DFT results

At the ωB97M-V//r²SCAN+rVV10 level, B₂H₆/a-SiO₂ with 4.1 surface Si-CH₃ groups per nm² (adsorbed without dissociation, 0.69/nm²) (remark: not checked against measurements; one small patch, and a learned potential made the glass) shows an E_slab+ads − E_slab − E_ads,free of -0.38 eV.